Calculated properties

1. Al2O3 (amorphous, bare surface), C atom (bonded to H and 2 C) of intact adsorbed acetylacetone (enol), adsorbed at an areal density of 0.90/nm²: PBEsol ΔSCF on r2SCAN+rVV10 geometries (remark: one small patch, and a learned potential made the glass; at best metastable, as a reacted form is lower) C 1s core ionization energy (relative to the vacuum level of the surface with no adsorbate, calibrated using one experimental peak) 289.81 eV
2. elementary step SiH(CH3)3* → Si(CH3)3* + H* on Cl-covered Ir(111) with 7.8 preadsorbed Cl atoms per nm², 1.03 nm² surface supercell: RPBE//rev-vdW-DF2 (remark: the search may have missed a lower arrangement of the layer; the clean surface's value is doubtful) ΔETS relative to the clean surface (gas-phase reference for both) 1.34 eV